Calculated properties

AgI (space group P3m1) was studied in r2SCAN meta-GGA, where its ε_inf equals 5.30, its min ω_opt(Γ) equals 16 1/cm, its wavenumber of the highest vibrational mode at the Brillouin zone center with TO–LO splitting equals 130 1/cm and its mean wavenumber of the polar vibrational modes equals 28 1/cm. When AgI (phase not stated) is measured, the electronic permittivity is 4.91 (low temperature). Ge7SiAs8Se8 (space group Fdd2) was studied in r2SCAN meta-GGA, where its ε_inf equals 8.60. Within r2SCAN meta-GGA, SrS7O22 (space group P1) is found to have an ε_inf of 2.32. Nd2TiO2Se3 (space group C2221) was studied in r2SCAN meta-GGA, where its ε_inf equals 8.01, its wavenumber of the softest optical phonon equals 31 1/cm, its wavenumber of the highest vibrational mode at the Brillouin zone center with TO–LO splitting equals 597 1/cm, its highest principal index of refraction equals 3.05 and its largest principal component of the Born dynamical charge on titanium equals 6.42 e. Within r2SCAN meta-GGA, Cu2AuVSe4 (space group P-42m) is found to have an ε_inf of 8.15, a min ω_opt(Γ) of 45 1/cm, a wavenumber of the highest vibrational mode at the Brillouin zone center with TO–LO splitting of 334 1/cm and a reciprocal effective permittivity for polarons (1/ε∞ − 1/ε0) of 0.0079. K2Nb2Si3O12 (space group C2/c) was studied in r2SCAN meta-GGA, where its ε_inf equals 3.36, its wavenumber of the softest optical phonon equals 53 1/cm, its wavenumber of the highest vibrational mode at the Brillouin zone center with TO–LO splitting equals 1117 1/cm and its width of the negative-permittivity region between 770 and 1250 cm⁻¹ equals 100 1/cm. Within r2SCAN meta-GGA, CaMg5Sb4 (space group P-3m1) is found to have an ε_inf of 9.95. NaGeP (space group R3m) was studied in r2SCAN meta-GGA, where its ε_inf equals 8.90. LiOCN (space group R3m) was studied in r2SCAN meta-GGA, where its ε_inf equals 2.45, its min ω_opt(Γ) equals 84 1/cm, its wavenumber of the highest vibrational mode at the Brillouin zone center with TO–LO splitting equals 2368 1/cm and its mean wavenumber of the polar vibrational modes equals 153 1/cm. Within r2SCAN meta-GGA, NaSnCl3 (space group R3c) is found to have an ε_inf of 3.29. Within r2SCAN meta-GGA, CsPbI3 (space group P63/mmc) is found to have an ε_inf of 4.21. BaAlF5 (space group P212121) was studied in r2SCAN meta-GGA, where its ε_inf equals 2.21, its min ω_opt(Γ) equals 42 1/cm and its wavenumber of the highest vibrational mode at the Brillouin zone center with TO–LO splitting equals 733 1/cm. Within r2SCAN meta-GGA, Te3O5F2 (space group P21) is found to have an ε_inf of 4.31. Within r2SCAN meta-GGA, CsCuZnS2 (space group I-4m2) is found to have an ε_inf of 5.20. GeOsS (space group Pmn21) was studied in r2SCAN meta-GGA, where its ε_inf equals 16.65, its wavenumber of the softest optical phonon equals 111 1/cm, its wavenumber of the highest vibrational mode at the Brillouin zone center with TO–LO splitting equals 451 1/cm, its highest principal index of refraction equals 4.33 and its average transverse effective charge of osmium equals -5.29 e. Within r2SCAN meta-GGA, Na3TeF (space group P63/mmc) is found to have an ε_inf of 3.81, a wavenumber of the softest optical phonon of 74 1/cm, a wavenumber of the highest vibrational mode at the Brillouin zone center with TO–LO splitting of 360 1/cm and a ν(Na) for oscillation in unison with its own images of 173 1/cm.